Calculated properties

[r2SCAN] KLiBeF4 in P6_3: density of states effective mass for electrons = 0.66 mₑ, 300 K effective density of conduction-band states NC = 1.4e+19 cm^-3, energy distance from the lowest conduction band to the next = 1.36 eV, effective hole mass = 9.9 mₑ, mdh* = 18 mₑ, effective density of states in the valence band at 300 K = 1.8e+21 cm^-3
[r2SCAN+rVV10] Rb2CeUTe4 in P2/m: n(U 5f) per atom summed over filled states = 3.2, U 5f-band center vs. VBM (occupied states) = -0.18 eV, n(Te 5s) per atom summed over filled states = 1.7, Te 5s-band center vs. VBM (occupied states) = -10.97 eV, n(Te 5p) per atom summed over filled states = 4.7, Te 5p-band center vs. VBM (occupied states) = -2.62 eV
[r2SCAN+rVV10] C8H6CaO5 in P2_1/c: hole eff. mass (21° from [101]) = 9.9 mₑ, mh* (∥ b) = 19 mₑ
[r2SCAN] K2ThMo3O12 in C2/c: VB1–VB2 splitting = 0.00 eV
[r2SCAN+rVV10] TlYGeS4 in P2_1/m: volume = 24.6 Å³ per atom
[HSE06] Ca3NpO6 in R-3: calculated bandgap = 4.35 eV
[r2SCAN] Ti6WGa5 in C2/m: nearest-neighbour bond length d(Ti–Ga) = 2.72 Å, nearest-neighbour bond length d(Ti–W) = 2.73 Å
[r2SCAN+rVV10 shifted to the HSE06 gap] Ag2HgSiTe2Se2 in C2: refractive index n for 589 nm light polarised at 40° to the c axis = 3.22, refractive index along the b axis at 589 nm = 3.32, index of refraction at 589 nm along a principal axis tilted 15° from a = 3.59